DFT results

ZnScAlSe2Te2 (C2)
functional: r²SCAN
hole mass (harmonic mean over directions): 0.678 m_e

Lu2In2SeS5 (Cm)
functional: optPBE-vdW
hole mass (harmonic mean over directions): 0.567 m_e

Cs3RbSe2 (Fmmm)
functional: r²SCAN
hole mass (harmonic mean over directions): 2.143 m_e
energy relative to the P-4m2 order: -1.213 meV/atom

C6H11AuCl2S3 (P212121), +2% uniaxial strain parallel to [001]
functional: r2SCAN+D3(BJ)-ATM
hole mass (harmonic mean over directions): 4.973 m_e

C12H8O4S4 (C2221), +2.4% biaxial strain parallel to (001), zero out-of-plane strain
functional: rVV10
remark: doubtful
hole mass (harmonic mean over directions): 9.108 m_e

ytterbium tantalate (I41/amd)
functional: GGA-PBEsol
remark: 4f levels left out
hole mass (harmonic mean over directions): 1.918 m_e
shear modulus (Hill average): 36.40 GPa
Young's modulus (Hill average): 101.0 GPa
elastic constant C11: 258.1 GPa
elastic constant C12: 91.22 GPa

Cd7BeS6Se2 (P3m1), (11-20)-plane biaxial strain: -1%
functional: GGA-PBEsol
hole mass (harmonic mean over directions): 0.396 m_e
energy relative to the unstrained cell: 1.391 meV/atom
mean in-plane stress, positive in tension: -0.832 GPa

SrHgS2O8 (R-3)
functional: GGA-PBEsol
remark: doubtful
hole mass (harmonic mean over directions): 2.403 m_e

Ca8BiAsTe4Br2 (C222)
functional: GGA-PBEsol
hole mass (harmonic mean over directions): 0.293 m_e

ZnInPS (R3m)
functional: N12
hole mass (harmonic mean over directions): 0.263 m_e
shear modulus (Hill average): 33.81 GPa
Young's modulus (Hill average): 87.37 GPa
elastic constant C11: 121.8 GPa
elastic constant C12: 46.68 GPa

Ba2MgS3 (P-3m1)
functional: TASK
hole mass (harmonic mean over directions): 0.660 m_e

CdZn4Se5 (I-4m2)
functional: optB88-vdW
hole mass (harmonic mean over directions): 0.227 m_e